{"compound": "amorphous 1:3:2 indium-gallium-zinc oxide", "system": "O atom (bonded to 2 Ga and 1 Zn at 1.84 to 1.97 Å), no defects, quench #6", "method": "LAK on r2SCAN geometries", "remark": "such values missed their lab check; a learned potential made the glass", "nuclear quadrupole coupling constant C_Q of ¹⁷O [MHz]": 4.67}
{"compound": "amorphous In-Zn oxide (In:Zn = 1:3)", "system": "O atom (bonded to 2 In and 2 Zn; 3.88 Å from the defect) at interstitial H (charge -1; as a hydroxyl; nearest metals Zn at 2.4 Å, Zn at 2.4 Å, Zn at 2.7 Å, Zn at 2.8 Å and Zn at 2.9 Å)", "method": "HSE06 on r2SCAN geometries", "remark": "such values missed their lab check; a learned potential made the glass; it may ionize in a larger cell; metals trap two of the electrons, and in HSE06 such forms are almost never as stable as charge +1; includes a lasting rearrangement of the glass", "nuclear quadrupole coupling constant C_Q of ¹⁷O [MHz]": 1.14}
{"compound": "amorphous In-Ga-Zn oxide (In:Ga:Zn = 2:1:3)", "system": "O atom (bonded to 1 In, 1 Ga and 1 Zn at 1.89 to 2.10 Å), defect-free, quenched sample 5", "method": "r2SCAN with semicore states", "remark": "such values missed their lab check; a learned potential made the glass", "nuclear quadrupole coupling constant C_Q of ¹⁷O [MHz]": 5.21}
{"compound": "amorphous Ga-Zn oxide (Ga:Zn = 5:1)", "system": "O atom (bonded to 2 Ga and 1 Zn; 3.36 Å from the defect) at interstitial H (charge -1; as a hydroxyl; nearest metals Ga at 2.4 Å, Ga at 2.5 Å, Ga at 2.6 Å, Ga at 2.6 Å and Ga at 2.9 Å)", "method": "LAK on r2SCAN geometries", "remark": "such values missed their lab check; a learned potential made the glass; metals trap two of the electrons; includes a lasting rearrangement of the glass", "nuclear quadrupole coupling constant C_Q of ¹⁷O [MHz]": 4.72}
{"compound": "amorphous 1:3:6 indium-gallium-zinc oxide", "system": "O atom (bonded to 1 In, 1 Ga and 2 Zn; to 1 Ga and 2 Zn without the defect; 3.92 Å from the defect) at interstitial H (charge -1; as H on metal; nearest metals Zn at 1.7 Å, Zn at 1.8 Å, Zn at 1.9 Å, Zn at 2.4 Å and Ga at 3.1 Å)", "method": "HSE06 on r2SCAN geometries", "remark": "such values missed their lab check; a learned potential made the glass; usually not the lowest form at this charge; includes a lasting rearrangement of the glass", "nuclear quadrupole coupling constant C_Q of ¹⁷O [MHz]": -3.22}
{"compound": "amorphous In-Zn oxide (In:Zn = 1:5)", "system": "O atom (bonded to 1 In and 2 Zn; 3.75 Å from the defect) at an O vacancy (charge +2; the missing O was bonded to 4 Zn; nearest metals Zn at 2.0 Å, Zn at 2.1 Å, Zn at 2.3 Å, Zn at 2.5 Å and Zn at 3.3 Å)", "method": "r²SCAN", "remark": "such values missed their lab check; a learned potential made the glass; includes a lasting rearrangement of the glass", "nuclear quadrupole coupling constant C_Q of ¹⁷O [MHz]": 4.26, "electric-field-gradient (EFG) asymmetry η": 0.84}
{"compound": "a-InGaO (In:Ga = 1:5)", "system": "O atom (bonded to 3 Ga; 4.00 Å from the defect) at an O vacancy holding one H (charge +1; as H on metal; the missing O was bonded to 4 Ga; nearest metals Ga at 1.9 Å, Ga at 2.2 Å, Ga at 2.3 Å, Ga at 2.5 Å and Ga at 3.3 Å)", "method": "r²SCAN", "remark": "such values missed their lab check; a learned potential made the glass", "nuclear quadrupole coupling constant C_Q of ¹⁷O [MHz]": 2.76, "electric-field-gradient (EFG) asymmetry η": 0.60}
{"compound": "amorphous In-Ga-Zn oxide (In:Ga:Zn = 1:1:4)", "system": "O atom (bonded to 2 In and 2 Zn; 2.89 Å from the defect) at an O vacancy with one H 3.0 Å away (charge -1; as H on metal; the missing O was bonded to 1 In and 2 Zn; the metals nearest to the vacant site are In at 1.5 Å, Zn at 1.7 Å, Zn at 2.6 Å, Ga at 3.1 Å and Zn at 3.1 Å)", "method": "LAK on r2SCAN geometries", "remark": "such values missed their lab check; a learned potential made the glass; metals trap two of the electrons, and in HSE06 such forms are almost never as stable as charge +1", "nuclear quadrupole coupling constant C_Q of ¹⁷O [MHz]": -2.87}